First-principles data

Q: What does r2SCAN+rVV10 give for AlN(0001), with NH2 on three in four of the top Al atoms and NH3 on the rest, after adsorbing 4.0 HF per nm² (1.00 nm² cell) (remark: from a provisional projection; the polar slab has an unscreened field)?
A: The mean F-Al ICOHP for added F bonded to 1 Al is -7.10 eV and the ⟨ICOBI⟩(F–Al), added F, CN_Al = 1 is 0.54.